First-principles data

formula; symmetry; case; functional; remark; result
AlGaGe2Sr2Zn4; Amm2; -; vdW-DF3-opt2; -; "mean density of states in a window of roughly ±0.4 eV centred on E_F 0.244 states/eV per atom; mixing energy relative to SrZn2GaGe and SrZn2AlGe in the I4mm structure 1.600 meV atom⁻¹"
Mo2Se3Te5W2; Pm; -; optB88-vdW; -; calculated minimum vertical band gap 0.788 eV
Bi4La4Pd3Pt; P-43m; -; HSE06 hybrid DFT; doubtful: the gap is so narrow that the bands may be inverted; m_e* 0.12 m_0
BaCuSn3; I4mm; +0.5% equibiaxial strain in (100); r2SCAN+SOC; -; mean density of states in a window of roughly ±0.2 eV centred on E_F 0.241 states/eV per atom
GeMg2SiSr2; P4mm; -0.75% uniaxial strain parallel to [110]; PET-OMAD-S (machine-learned potential); -; lowest optical phonon frequency at Γ (imaginary shown as negative) 94.21 cm^-1
WPd4; I4/mmm; -; LAK; doubtful; mean density of states in a window of roughly ±0.2 eV centred on E_F 0.843 states/eV per atom
La4Sc; I4/m; -; r2SCAN meta-GGA; -; c-axis resistivity–mean free path product 12.09 10⁻¹⁶ Ω m²
AgLa2Y; P4/mmm; -; optB88-vdW; -; formation energy -0.06 eV/atom
CsSnBr3; I4/mcm; -; HSE06 hybrid DFT; -; lowest optical phonon frequency at Γ (imaginary shown as negative) -54.11 cm^-1
tetragonal HfO3Sr; I4/mcm; -; SevenNet-l3i5 (machine-learned potential); -; cell volume per atom 13.9 Å3/atom
Ca3GeF2; Cmcm; on the lattice of Ca3SnF2; HSE06 hybrid DFT; -; calculated band-gap energy 1.09 eV
IrScSi3; I4mm; -; DFT (PBEsol); without LO-TO splitting; top zone-centre optical mode 460 cm^-1
LaMg2NbO6; I4/m; -; DFT-LDA; doubtful: it includes the strain energy of another functional's geometry; formation energy -2.70 eV/atom
Al3BP2Sb2; Cm; -; DFT (PBEsol); -; formation energy -0.05 eV/atom
AgF6GaSn; P312; pressure: 15 GPa; DFT (PBEsol); -; calculated minimum vertical band gap 2.312 eV
CaS4Zn3; Amm2; -; r2SCAN-L; -; calculated minimum vertical band gap 2.199 eV
Mn2NbV; Fm-3m; in the NbVMo2 lattice; DFT (PBEsol); doubtful; calculated band-gap energy 0.00 eV
As4Ga4InP; R3m; -; r2SCAN meta-GGA; -; lowest optical phonon frequency at Γ (imaginary shown as negative) 39.83 cm^-1
Bi4Al3GaO12; P-1; on the lattice of Y4Al3GaO12; HSE06 hybrid DFT; -; lowest optical phonon frequency at Γ (imaginary shown as negative) 52.71 cm^-1
AlNSc3; Cmmm; -; TM; -; cell volume per atom 17.2 Å3/atom
Al5MoNbPt; Pmm2; -; DFT (PBEsol); -; electron-phonon resistivity at 300 K 54.3 micro-ohm cm
CdHgMg2Se5Zn; Cm; -; optB88-vdW; -; m_e* 0.11 m_0
B2 AuMg; Pm-3m; +2.25% biaxial strain in the (001) plane; HSE12+SOC; doubtful: the k-mesh, or the interpolation on it, may be too coarse; lowest optical phonon frequency at Γ (imaginary shown as negative) 188.8 cm^-1
MgYZn4; P6/mmm; -; DFT (PBEsol); -; lowest optical phonon frequency at Γ (imaginary shown as negative) 79.08 cm^-1
Al3NiPtRh; P4mm; -; DFT (PBEsol); -; "second-order elastic constant C33 224.1 GPa; second-order elastic constant C44 109.0 GPa; Poisson's ratio (Hill) 0.351; polycrystalline longitudinal elastic wave velocity v_l 5.508 km s⁻¹; transverse acoustic velocity v_T in polycrystalline form 2.639 km s⁻¹; θ_D from elastic constants 374.9 K"
AgCuPtSb; F-43m; -; AM05; -; "mean density of states in a window of roughly ±0.2 eV centred on E_F 0.312 states/eV per atom; mean Fermi speed 6.874 10⁵ m/s"
CsTlO2; R-3m; -2.25% biaxial strain in the (0001) plane; r2SCAN+D3(BJ)-ATM; -; cell volume per atom 17.6 Å3/atom
B2CTe; I-42d; pressure: 5 GPa; SCAN0; -; calculated minimum vertical band gap 1.779 eV
Sr2P2O7; C2/m; -; MACE-MPA-0 (machine-learned potential); without LO-TO splitting; top zone-centre optical mode 1038 cm^-1
Ba4SiGeS4Se4; Pm; +1.5% uniaxial strain along [010], other dimensions held; HSE06 hybrid DFT; -; calculated band-gap energy 3.17 eV
NNb3P3Ta; Cm; -; HSE06 hybrid DFT; -; "mean density of states in a window of roughly ±0.4 eV centred on E_F 0.108 states/eV per atom; mixing energy relative to TaNb3P4 and TaNb3N4 in the Cm structure 171.9 meV atom⁻¹"
ordered W1.5Mo1.5Ru; P-4m2; -; HSE06 hybrid DFT; -; lowest optical phonon frequency at Γ (imaginary shown as negative) 80.39 cm^-1